Calculated properties

Calculations on a P-on-In antisite defect adjacent to substitutional Mg on the In site (PIn–MgIn) in ZB indium(III) phosphide (q = 0, point group C1) with r2SCAN (remark: further local modes may be missing) yield a mean distance from P to 3 P neighbours (for the defect's P, 64-site cell, one k-point) of 2.329 Å, a mean distance from Mg to 3 P neighbours (for the defect's Mg, 64-site cell, one k-point) of 2.521 Å and a net spin moment of 1 μB.